DFT results

hydroxylated wurtzite ZnO(0001), with 5.6 bridging OH per nm², Hf atom (bonded to 4 Cl, and to O of the surface) of intact adsorbed HfCl4, coverage 0.92 per nm²; r2SCAN ΔSCF on r2SCAN+rVV10 geometries (remark: not checked against measurements; the slab has an unscreened polarization field; a bond of the surface opens; less sure for a transition metal in a compound); initial-state Hf 4f7/2 chemical shift referenced to Hf bonded to 4 Cl atoms in the free HfCl$_{4}$ molecule: -2.88 eV